First-principles data

Q: What does BEEF-vdW on rev-vdW-DF2 geometries give for an ordered monolayer of the phosphonic acid C18H39O3P (R-PO(OH)2 → RPO3H* + ½ H2, R = octadecyl) on clean Ir(111) (areal density 4.49 nm⁻², 2-molecule supercell) (remark: not checked against measurements; a thicker slab probably binds a little more strongly; a proton has passed between the heads, so the equation gives their average form)?
A: The SAM formation energy per molecule vs the unfunctionalized surface and gas-phase precursor (negative if exothermic) is -1.89 eV.